DFT results

Ca2SnI6 in R-3m, no. 166 / r²SCAN (remark: doubtful) / hole conductivity effective mass (directional harmonic mean): 1.864 m0
CoPdAu2In in P3m1, no. 156, -1% strain applied along the [0001] axis / HSE / magnetization M: 0.00 μ_B/atom
NaLi2MoF6 in R-3, no. 148 / GGA-PBEsol (remark: doubtful) / hole conductivity effective mass (directional harmonic mean): 8.892 m0
NbP2 in C2/m, +2% biaxial strain in the (001) plane / N12 / E_strained − E_unstrained: 12.18 meV per atom / mean in-plane stress σ_∥ (positive = tensile): 6.501 GPa